| compound | symmetry | method | result |
|---|---|---|---|
| ordered Zr$_{0.25}$Ti$_{0.75}$O$_{2}$ | P$\bar{4}$m2, #115 | PBEsol | calculated smallest valence-to-conduction band gap at the same k-point 2.051 eV |
| ordered Hg$_{0.5}$Zn$_{0.5}$Te | P3m1, #156 | PBEsol | wavenumber of the lowest-lying optical phonon at the Brillouin zone centre (negative if imaginary) 23.72 1/cm |